Crystal & Symmetry & Case & Method & Remark & Result \\
\hline
Na2P2S6 & #11 & - & DFT (r2SCAN) & - & mean onsite force constant of the sodium atoms 24 N/m; mean onsite force constant of the phosphorus atoms 381 N/m; mean onsite force constant of the sulfur atoms 155 N/m \\
VCsBr3 & #194 & at T = 300 K & r2SCAN+U+rVV10 & - & median free path ℓ of the phonons that carry heat 6.0 nm; thermal-conductivity-weighted median phonon group velocity 1.5 km s⁻¹; median τ of heat-carrying phonons 3.5 ps \\
TaFeO4 & #13 & - & r2SCAN+U & - & computed smallest valence-to-conduction band separation at the same k-point 2.66 eV; computed band gap in the presence of spin-orbit coupling 2.63 eV \\
rammelsbergite (NiAs2) & - & - & DFT (r2SCAN) & - & temperature coefficient of resistivity at 300 K 0.38 % per K; volume resistivity at 77 K 2.1 micro-ohm cm; resistivity of a 8 nm nanowire along the most favorable of the three axes at 300 K 28 micro-ohm cm; electronic mean free path λ at T = 300 K weighted by contribution to the current 12 nm; Drude scattering time τ at 300 K 18 fs; electronic part of the thermal conductivity at 300 K derived from the electrical resistivity via the W–F law 46 W/(m·K) \\
ZrAsO4F & #12 & - & DFT (r2SCAN) & - & √⟨u_a²⟩ of O at 298 K 0.090 Å; root-mean-square displacement of oxygen atoms along b at 298 K 0.109 Å; u_rms of O along c at 298 K 0.085 Å; √⟨u_a²⟩ of F at 298 K 0.081 Å; root-mean-square displacement of fluorine atoms along b at 298 K 0.144 Å; u_rms of F along c at 298 K 0.083 Å \\
Sr3B2N4 & Pm-3m & holes & HSE06 + SOC & - & S at carrier concentration 1e+18 cm⁻³ and T = 900 K 712 μV/K; S at carrier concentration 1e+19 cm⁻³ and T = 900 K 514 μV/K; S at carrier concentration 1e+20 cm⁻³ and T = 900 K 318 μV/K; S at carrier concentration 1e+21 cm⁻³ and T = 900 K 135 μV/K \\
BaNiP2O8 & #147 & at T = 300 K & r2SCAN+U & - & lattice thermal conductivity κ_L of an individual 100 nm crystallite along the a axis 4.4 W/(m·K); lattice thermal conductivity along the b axis within a single 100 nm grain 4.4 W/(m·K); c-axis lattice thermal conductivity of a single 100 nm grain 1.7 W/(m·K) \\
Hg3VS2F6 & C2/m & at 300 K & r2SCAN+U+rVV10 & - & median velocity of phonons carrying heat along the worst-conducting direction 0.85 km s⁻¹; median heat-carrier lifetime in the least thermally conductive direction 9.3 ps \\
Al4InCuS8 & #160 & - & DFT (r2SCAN) & signs depend on the cell's orientation & piezoelectric strain constant d15 -0.6 pC/N; piezoelectric strain constant d22 0.5 pC/N; piezoelectric strain constant d31 -0.1 pC/N; piezoelectric strain constant d33 0.7 pC/N \\
chalcopyrite GaAgS2 & - & electrons & r2SCAN + SOC & - & S at carrier concentration 1e+18 cm⁻³ and T = 900 K -425 μV/K; S at carrier concentration 1e+19 cm⁻³ and T = 900 K -234 μV/K; S at carrier concentration 1e+20 cm⁻³ and T = 900 K -87 μV/K \\
Sn4GeTe5 & #79 & holes & HSE06 + SOC & - & S at carrier concentration 1e+18 cm⁻³ and T = 900 K 105 μV/K; S at carrier concentration 1e+19 cm⁻³ and T = 900 K 258 μV/K; S at carrier concentration 1e+20 cm⁻³ and T = 900 K 224 μV/K; S at carrier concentration 1e+21 cm⁻³ and T = 900 K 86 μV/K \\
double perovskite MnNiY2O6 & - & at T = 300 K & r2SCAN+U & - & percentage ratio of third-order to harmonic forces under classical thermal sampling 14; percentage contribution of four-phonon processes to the scattering of heat-carrying phonons 5; off-diagonal contribution to lattice thermal conductivity in percent 6 \\